DFT results

Within r²SCAN, C substituting for N (next to 6 Nb) in Ta3Nb2N5 (space group P-6m2) (6.67% C) is found to have a density of states within about 0.4 eV of the Fermi energy of 0.204 states/eV per atom.
Within HSE, Ge substituting for Si in Pt2ZnSi2 (space group C2/m) (12.5% Ge) is found to have a density of states within about 0.4 eV of the Fermi energy of 0.225 states/eV per atom.